{"compound": "amorphous In2O3", "system": "In atom (bonded to 6 O; to 5 O without the defect; 3.42 Å from the defect) at an O vacancy holding one H (charge +1; as H on metal; the missing O was bonded to 4 In; nearest metals In at 1.8 Å, In at 2.6 Å, In at 2.6 Å, In at 3.6 Å and In at 3.6 Å)", "method": "LAK on r2SCAN geometries", "remark": "such values missed their lab check, which had only other elements; a learned potential made the glass; includes a lasting rearrangement of the glass", "¹¹⁵In nuclear quadrupole coupling constant (C_Q) [MHz]": 343}
{"compound": "InGaZnO4 in a low-density amorphous state at 4.75 g/cm³", "system": "In atom (bonded to 3 O and 1 H; to 4 O without the defect; 1.87 Å from the defect) at an O vacancy holding one H (charge +1; as H on metal; the missing O was bonded to 2 In and 1 Ga; nearest metals Ga at 1.9 Å, In at 2.4 Å, In at 2.9 Å, Zn at 3.3 Å and Zn at 4.0 Å)", "method": "r2SCAN", "remark": "such values missed their lab check, which had only other elements; a learned potential made the glass", "¹¹⁵In nuclear quadrupole coupling constant (C_Q) [MHz]": 330, "EFG asymmetry parameter η": 0.53}
{"compound": "amorphous 4:1:1 indium-gallium-zinc oxide", "system": "In atom (bonded to 5 O; 2.72 Å from the defect) at interstitial H (charge +1; as a hydroxyl; nearest metals Ga at 2.4 Å, In at 2.7 Å, In at 2.7 Å, Ga at 2.9 Å and Ga at 3.1 Å)", "method": "r2SCAN", "remark": "such values missed their lab check, which had only other elements; a learned potential made the glass", "¹¹⁵In nuclear quadrupole coupling constant (C_Q) [MHz]": -130, "EFG asymmetry parameter η": 0.66}
{"compound": "amorphous In-Ga-Zn oxide (In:Ga:Zn = 4:2:3)", "system": "In atom (bonded to 6 O at 2.08 to 2.34 Å), defect-free, quenched sample 4", "method": "LAK on r2SCAN geometries", "remark": "such values missed their lab check, which had only other elements; a learned potential made the glass; the sign means little, as η is near 1", "¹¹⁵In nuclear quadrupole coupling constant (C_Q) [MHz]": 198}
{"compound": "amorphous In-Ga-Zn oxide (In:Ga:Zn = 2:1:1)", "system": "In atom (bonded to 5 O and 1 H; to 6 O without the defect; 1.98 Å from the defect) at an O vacancy holding one H (charge -1; as H on metal; the missing O was bonded to 2 In and 2 Zn; nearest metals Zn at 1.5 Å, In at 2.1 Å, In at 2.2 Å, Zn at 2.4 Å and In at 3.4 Å)", "method": "r2SCAN", "remark": "such values missed their lab check, which had only other elements; a learned potential made the glass; it may ionize in a larger cell; metals trap two of the electrons, and in HSE06 such forms are almost never as stable as charge +1", "¹¹⁵In nuclear quadrupole coupling constant (C_Q) [MHz]": -127, "EFG asymmetry parameter η": 0.40}
{"compound": "amorphous In-Zn oxide (In:Zn = 1:1)", "system": "In atom (bonded to 5 O; to 6 O without the defect; 2.75 Å from the defect) at interstitial H (charge -1; as a hydroxyl; nearest metals Zn at 2.7 Å, In at 2.7 Å, In at 2.8 Å, Zn at 2.8 Å and In at 3.0 Å)", "method": "LAK on r2SCAN geometries", "remark": "such values missed their lab check, which had only other elements; a learned potential made the glass; it may ionize in a larger cell; metals trap two of the electrons, and in HSE06 such forms are almost never as stable as charge +1; includes a lasting rearrangement of the glass", "¹¹⁵In nuclear quadrupole coupling constant (C_Q) [MHz]": -326}
{"compound": "amorphous 3:1:2 indium-gallium-zinc oxide", "system": "In atom (bonded to 5 O and 1 H; to 5 O without the defect; 2.06 Å from the defect) at interstitial H (charge -1; as H on metal; nearest metals In at 1.8 Å, In at 2.1 Å, Zn at 2.6 Å, Ga at 3.1 Å and In at 3.2 Å)", "method": "r2SCAN", "remark": "such values missed their lab check, which had only other elements; a learned potential made the glass; usually not the lowest form at this charge", "¹¹⁵In nuclear quadrupole coupling constant (C_Q) [MHz]": 210, "EFG asymmetry parameter η": 0.40}
{"compound": "amorphous indium zinc oxide with an atomic In:Zn ratio of 1:3", "system": "In atom (bonded to 6 O; 3.92 Å from the defect) at an O vacancy (charge +2; the missing O was bonded to 1 In and 3 Zn; nearest metals Zn at 2.0 Å, Zn at 2.3 Å, In at 2.6 Å, Zn at 2.7 Å and Zn at 3.3 Å)", "method": "r2SCAN", "remark": "such values missed their lab check, which had only other elements; a learned potential made the glass", "¹¹⁵In nuclear quadrupole coupling constant (C_Q) [MHz]": -124, "EFG asymmetry parameter η": 0.86}